NiZn7 (space group Fm-3m) by SevenNet-0 (machine-learned potential) => lowest optical-branch frequency at the BZ center (negative for an imaginary mode) 52.87 cm^-1
CdIn2GeSb4 (space group I-42m) by MACE-MPA-0 (machine-learned potential) => lowest optical-branch frequency at the BZ center (negative for an imaginary mode) 34.12 cm^-1
rhombohedral GaBN2 (space group No. 160) by HSE => lowest optical-branch frequency at the BZ center (negative for an imaginary mode) 272.6 cm^-1
tetragonal CaCoAuSi2 (space group No. 119) by HSE => lowest optical-branch frequency at the BZ center (negative for an imaginary mode) 113.0 cm^-1
tetragonal VMoPt8 (space group No. 83) by HSE => lowest optical-branch frequency at the BZ center (negative for an imaginary mode) 77.73 cm^-1
monoclinic MgIn2Se2S2 (space group No. 5) by GGA-PBEsol => lowest optical-branch frequency at the BZ center (negative for an imaginary mode) 68.37 cm^-1
trigonal PbSn2Te3 (space group No. 164) by vdW-DF2 => lowest optical-branch frequency at the BZ center (negative for an imaginary mode) -56.54 cm^-1
Si2H2Cl4 (space group P21/c), at 3 GPa by HSE06+D3 => lowest optical-branch frequency at the BZ center (negative for an imaginary mode) 49.20 cm^-1
rhombohedral TaNb2W4Cr (space group No. 166) by GGA-PBEsol => lowest optical-branch frequency at the BZ center (negative for an imaginary mode) 118.0 cm^-1
Hg5ZnS2Te4 (space group P3m1) by Stillinger-Weber (force field) => lowest optical-branch frequency at the BZ center (negative for an imaginary mode) 21.00 cm^-1
tetragonal NbIr8 (space group No. 139) by GFN1-xTB (tight binding) => lowest optical-branch frequency at the BZ center (negative for an imaginary mode) 50.30 cm^-1
trigonal CrTaNbN3 (space group No. 156) by PET-OMat-S (machine-learned potential) => lowest optical-branch frequency at the BZ center (negative for an imaginary mode) 86.42 cm^-1
C7H7NO3S (space group P-1), at 2 GPa by PET-MAD-S 1.6+D3(BJ) (machine-learned potential) => lowest optical-branch frequency at the BZ center (negative for an imaginary mode) 65.25 cm^-1
tetragonal Rh2CoGe (space group No. 139) by LDA => lowest optical-branch frequency at the BZ center (negative for an imaginary mode) 107.5 cm^-1
tetragonal Pb3Zn2S5 (space group No. 119) by GGA-PBEsol => lowest optical-branch frequency at the BZ center (negative for an imaginary mode) -46.42 cm^-1, photon energy at which the absorption coefficient reaches 10 μm⁻¹ 1.889 eV, 589 nm reflectivity 38.05 %, refractive index at a wavelength of 589 nm 3.774, extinction coefficient k at 589 nm 1.255, refractive index at a wavelength of 193 nm 1.367
tetragonal Ba2Zn7Al (space group No. 115) by SevenNet-0 (machine-learned potential) => lowest optical-branch frequency at the BZ center (negative for an imaginary mode) 33.69 cm^-1
hexagonal Ti4C2AsSe (space group No. 187) by PET-MAD-S 1.6 (machine-learned potential) => lowest optical-branch frequency at the BZ center (negative for an imaginary mode) 131.5 cm^-1
Gd2NiZn3 (space group Pmm2) by MACE-MPA-0 (machine-learned potential) => lowest optical-branch frequency at the BZ center (negative for an imaginary mode) 47.86 cm^-1
EuLi4P3 (space group P4/mmm) by r²SCAN => lowest optical-branch frequency at the BZ center (negative for an imaginary mode) 90.33 cm^-1
triclinic C4H5N3O2 (space group No. 1), under 6 GPa pressure by r2SCAN+D3(BJ) => lowest optical-branch frequency at the BZ center (negative for an imaginary mode) 124.7 cm^-1
orthorhombic CoAl2TeO8 (space group No. 65) by SevenNet-l3i5 (machine-learned potential) => lowest optical-branch frequency at the BZ center (negative for an imaginary mode) 141.2 cm^-1
Ti2TaNi (space group Ama2) by SevenNet-0 (machine-learned potential) => lowest optical-branch frequency at the BZ center (negative for an imaginary mode) 78.16 cm^-1
Ba2MnSO6 (space group P4/mmm) by GGA-PBEsol (remark: not the ground state) => lowest optical-branch frequency at the BZ center (negative for an imaginary mode) -690.0 cm^-1
Be2Cd3SSe4 (space group I-4m2) by GGA-PBEsol => lowest optical-branch frequency at the BZ center (negative for an imaginary mode) 23.88 cm^-1